| Formula | Space group | Case | Functional | Remark | Result |
|---|---|---|---|---|---|
| amorphous InGaZnO<sub>4</sub> (a-InGaZnO<sub>4</sub>) | - | Ga atom (bonded to 4 O; 3.36 Å from the defect) at interstitial H (charge -1; as H on metal; nearest metals Ga at 1.9 Å, In at 1.9 Å, Ga at 3.2 Å, Ga at 3.2 Å and Ga at 3.4 Å) | DFT (r2SCAN) | such values missed their lab check; a learned potential made the glass; usually not the lowest form at this charge; includes a lasting rearrangement of the glass | ⁷¹Ga C_Q 13.5 MHz; η (EFG) 0.38 |
| amorphous multicomponent oxide with In, Ga and Zn cations in a mole ratio of 3:1:1 | - | In atom (bonded to 5 O; 3.21 Å from the defect) at interstitial H (charge -1; as a hydroxyl; nearest metals In at 2.6 Å, In at 2.6 Å, In at 3.2 Å, Ga at 3.3 Å and Zn at 3.7 Å) | HSE06 on r²SCAN geometries | such values missed their lab check, which had only other elements; a learned potential made the glass; metals trap two of the electrons, and in HSE06 such forms are almost never as stable as charge +1 | nuclear quadrupole interaction constant C_Q(¹¹⁵In) 348 MHz |
| amorphous SiO<sub>2</sub> film surface with an areal OH density of 4.1/nm² | - | reaction [C5H7O2]* + MoO2Cl2 → Cl* + [C5H7O2]MoO2Cl* at a full inhibitor layer of acetylacetone (enol) (bound by Hacac → C5H7O2* + H*; 0.7 per nm²), 1.45 nm² surface unit cell, gas-phase pressure of 10 Pa | transition-state theory on r²SCAN+rVV10 | not checked against measurements; one patch of a glass that a learned potential made; the product can fall back, so it assumes a further step that takes 1 s; the slab has a lower form; with estimated vibrations | log10(r<sub>net</sub> / s⁻¹) per site at 250 °C, competing reactions neglected -19.0; log10(r<sub>net</sub> / s⁻¹) per site at 400 °C, competing reactions neglected -17.8; log10(r<sub>net</sub> / s⁻¹) per site at 550 °C, competing reactions neglected -17.0 |
| ordered Hf<sub>0.5</sub>Zr<sub>0.5</sub>O<sub>2</sub> | P-1 | Mg-for-Zr substitution (MgZr), ordered alloy | hybrid DFT (HSE06) | the host's gap may be too narrow | (+/0) level relative to the valence band maximum 0.93 eV; (+/0) level's depth below the conduction band minimum 4.52 eV; (0/2-) level relative to the valence band maximum 1.37 eV; (0/2-) level's depth below the conduction band minimum 4.08 eV |
| B-doped Σ11 (332)[1-10] symmetric tilt grain boundary in bcc Mo | - | one impurity atom per 0.93 nm² | DFT (r2SCAN) | only its sign was checked against measurements | change in ideal work of separation per segregant atom, Rice-Wang thermodynamic model, segregant remaining at its as-fractured site (negative if embrittling) 0.36 eV; change in ideal work of separation per area, solute remaining where cleavage leaves it 0.06 J m⁻² |
| V_O defect in amorphous In-Ga-Zn oxide, In/Ga/Zn = 1/4/1 | - | N = 174 atoms, sample 1 | HISS + transition-state theory with r²SCAN prefactors | a learned potential made the glass; not checked against measurements; corrected for the glass's own relaxation; a lower path may be missing | log10 of the defect diffusion coefficient in cm²/s for charge state +2 at 100 °C -35.4; log10 of the defect diffusion coefficient in cm²/s for charge state +2 at 200 °C -28.6; log10 of the defect diffusion coefficient in cm²/s for charge state +2 at 300 °C -24.1; log10 of the defect diffusion coefficient in cm²/s for charge state +2 at 400 °C -21.0 |
| NiSi<sub>2</sub> | Fm-3m | isolated 4.04 nm thick (111) slab, 39 atomic planes, both surfaces ending in Si 0.78 Å above the adjacent Ni plane as cut | RPBE on rescaled r²SCAN geometries | - | electronic density of states at the Fermi energy, N(E<sub>F</sub>) 0.311 states/(eV atom) |
| bimolecular gas-phase abstraction step H + RhCl3 → RhCl2 + HCl | - | - | ωB97X-D3(BJ) | - | q_Rh (Hirshfeld, product 1) 0.49 e; H-Cl distance (new bond, second product) 1.28 Å; BO_Mayer(H–Cl) of the new bond in product 2 0.99 |
| amorphous In-Ga mixed oxide with a molar In-to-Ga ratio of 1:1 | - | In atom (neighbours O at 2.11, 2.12, 2.16, 2.18, 2.27 and 2.54 Å; nearest metal In at 3.21 Å; 4.76 Å from the defect) at an O vacancy (charge +1; the missing O was bonded to 1 In and 2 Ga; nearest metals Ga at 1.9 Å, Ga at 2.0 Å, In at 2.5 Å, In at 2.9 Å and Ga at 3.2 Å) | HSE06 on r²SCAN geometries | not checked against measurements; a learned potential made the glass; it may ionize in a larger cell; this method's Ga and In couplings were 30 to 70% too small in two measured radicals; the isotropic part lacks core polarization; this form is never the stable one in HSE06 | isotropic hyperfine interaction with the indium-115 nucleus 144 MHz; ¹¹⁵In hyperfine coupling tensor principal component (smallest in magnitude) 140 MHz; second-strongest principal hyperfine coupling to the indium-115 nucleus 140 MHz; largest-magnitude principal value of the ¹¹⁵In hyperfine tensor 153 MHz |
| Ru(0001)-(2×2) with 0.25 ML of O in hcp sites | - | N atom (bonded to 2 C and Si) of intact adsorbed trimethyl(pyrrolidino)silane, adsorbed at a surface density of 0.99 × 10¹⁴ per cm² | RPBE ΔSCF on r²SCAN+rVV10 geometries | its lab check passed, but had no case like this | nitrogen 1s electron binding energy below the Fermi level after calibration against a single experimental peak 398.09 eV |
| HfOsSi | P-62m | DFT-r2SCAN optimised crystal structure | HSE06 + Boltzmann transport with a constant relaxation time | the same calculation in r2SCAN missed its lab check on Hall coefficients for a constant mean free path; a component's sign depends on the scattering that is assumed; so anisotropic that a polycrystal's value can lie far from the mean | ordinary low-field Hall coefficient R<sub>H</sub> for B ∥ a at 295 K (negative for electrons) 0.224 ×10⁻¹⁰ m³/C; ordinary part of the weak-field Hall coefficient at 295 K for H//c (R<sub>H</sub> < 0 if electron-like) -18.3 ×10⁻¹⁰ m³/C; orientationally averaged weak-field ordinary Hall coefficient at 295 K -5.95 ×10⁻¹⁰ m³/C |
| gas-phase ion-pair formation e⁻ + GaH2(NEtMe) → GaH2⁻ + NEtMe⁺ (rearranged) + e⁻ | - | - | r²SCAN-D4//ωB97X-D3(BJ) | not checked against measurements | 0 K thermochemical threshold energy 7.45 eV |
| F-loss channel forming GeFBr<sub>2</sub>⁻ in DEA to gaseous GeF<sub>2</sub>Br<sub>2</sub> | - | - | PBE0-D3(BJ)//ωB97X-D3(BJ) | not checked against measurements | 0 K thermochemical threshold energy 1.14 eV |
| substrate-free ultrathin HfO<sub>2</sub> film (polar orthorhombic Pmn21 parent phase, (110) orientation, 3 cation layers) | - | indices in the a, b, c = 3.4, 5.1, 3.8 Å setting, adsorbate-free | r²SCAN+rVV10 | not checked against measurements; the k-mesh can miss a band edge | E<sub>vac</sub> − E<sub>CBM</sub>(bulk) averaged over both faces 2.88 eV |
| Sb substituting for one Si atom at a depth of 4.9 Å in Ni/Si-terminated NiSi(111) | - | b < a < c setting | rev-vdW-DF2 | this method missed its lab check on pure metals | substitution energy E<sub>sub</sub> with SbH<sub>3</sub> gas minus 3/2 H<sub>2</sub> as the Sb reservoir and solid Si as the Si reservoir -0.02 eV |
| polar orthorhombic (Pca21) HfO2 with Ce on 12.5% of the cation sites | - | (001) film at +2% biaxial strain, one quasi-random Hf28Ce4O64 cell | DFT (r2SCAN) | not checked against measurements | calculated energy band gap (counting any defect levels) 2.17 eV |
| magnesium- and tantalum-codoped wurtzite GaN, with 4.17% and 2.08% of cation sites occupied, respectively | - | zero pressure, one Ga<sub>45</sub>Mg<sub>2</sub>TaN<sub>48</sub> SQS | DFT (LDA) | not checked against measurements | κ<sub>⊥</sub> (static, perpendicular to c, fixed strain) 9.93; c-axis static dielectric constant, strain-clamped 11.11 |
| the aqueous reaction H2O + GeF(OH)3 → HF + Ge(OH)4 | - | undissociated molecules at 1 mol/L in pure water, no explicit solvent | ωB97M-V/C-PCM//B3LYP-D4 | checked against only a few measurements | free energy of reaction ΔG<sub>r</sub> (T = 25 °C) 19.1 kJ/mol |
| AlN(0001), with NH2 on three in four of the top Al atoms and NH3 on the rest | - | reaction N-H* + MoO2(acac)2 → N-MoO2(acac)* + Hacac (MoO2(acac)2 = bis(acetylacetonato)dioxomolybdenum), 1.00 nm² cell | ωB97M-V//r²SCAN+rVV10 | r2SCAN+rVV10 missed its lab check on barriers; a higher saddle may lie on the way; an unconfirmed saddle; the polar slab has an unscreened field | saddle-point energy relative to the isolated reactants 0.88 eV |
| [PdCl<sub>4</sub>]²⁻ dissolved in water | - | square-planar geometry, singlet state | ωB97M-V/SMD//B3LYP-D4 with 12 explicit outer waters | - | net IAO charge on the outer-sphere waters -0.30 e |
| Al(Zr) substitutional point defect at the 180° domain wall with (100) wall plane in FE orthorhombic Pca2_1 ZrO<sub>2</sub> | - | with the tetragonal pattern reversed and the polar layers in register, charge -1, defect at (0, 0, 0) of the non-polar parent's cell, one defect per 51 Å² of wall, wall moving with oxygen crossing the cation plane | PBEsol on r²SCAN+rVV10 geometries | not checked against measurements; the wall slides freely from some places; uncorrected for its images' field, which can attract the wall | largest overall uphill energy for the domain wall to get past the defect, easier of the two directions 0.320 eV; overall energy barrier for the domain wall to pass the defect, harder direction 0.498 eV |
| N on O's site in amorphous In-Ga-Zn oxide (In:Ga:Zn = 10:1:1) | - | at an O site originally bonded to Ga at 1.84 Å, In at 2.04 Å, In at 2.14 Å, Fermi level at the conduction band minimum, against ½N2 and ½O2 | HISS | a learned potential made the glass; not checked against measurements, and a related check on crystals missed; a single hole may be bound too weakly; one site in one model | charged-state formation energy (q = 0) 4.77 eV |
| reaction Ir(MeCp)(cod)* + O* → Ir(cod)* + cyclo[C(CH3)(O)CHCHCHCH]* on Ir(111) | - | cod: 1,5-cyclooctadiene | harmonic transition-state theory on r²SCAN+rVV10//rev-vdW-DF2 | the same calculation in rev-vdW-DF2 missed its lab check on barriers; the path may rise further; only an estimate, as no saddle converged | log10 k<sub>fwd</sub> (s⁻¹ per site, unit coverages) at 200 °C 7.0; log10 k<sub>fwd</sub> (s⁻¹ per site, unit coverages) at 300 °C 7.8; log10 k<sub>fwd</sub> (s⁻¹ per site, unit coverages) at 400 °C 8.4; log10 of the reverse rate constant in s⁻¹ at 300 °C, per site at unit coverages -14.1 |
| L21 ScNi<sub>2</sub>Ga | - | - | DFT (r2SCAN) | not checked against measurements | areal ballistic conductance for transport normal to the (001) plane 0.759 ×10¹⁵ S/m²; areal ballistic conductance for transport normal to the (110) plane 0.866 ×10¹⁵ S/m²; areal ballistic conductance for transport normal to the (111) plane 0.935 ×10¹⁵ S/m²; orientation-averaged ballistic conductance per unit area 0.861 ×10¹⁵ S/m² |